Calculated properties

r²SCAN predicts that a substitutional iron impurity at the platinum site (Fe_Pt) (next to 8 Al and 2 Cu) in Al8 Cu1 Pt2 Ru1 in P422, tetragonal (1 out of 8) (remark: doubtful: the cells may differ in a second way, such as a distortion that only some of them made, so their differences needn't come from the stated change) has a near-Fermi-level density of states (DOS, window half-width ≈ 0.4 eV) of 0.365 states/eV per atom.